First-principles data

[CAM-B3LYP] CdHg3S4 (Amm2): calculated band gap = 3.36 eV
[LDA] Zr4FeCo (I422), neutral Zr vacancy, 24-atom cell: density of states within about 0.4 eV of the Fermi level = 1.131 states/eV per atom
[HSE06@PBE] GaAl5P4As2 (Cm), Sb substituting for P (Sb_P) (site 4 of 4), 1 in 12: calculated widest gap near the Fermi level = 2.204 eV, calculated gap between filled and empty levels = 2.204 eV
[HSE06] Sc4IrCu2In (R-3m), neutral In vacancy, 32-atom cell: density of states within about 0.4 eV of the Fermi level = 0.480 states/eV per atom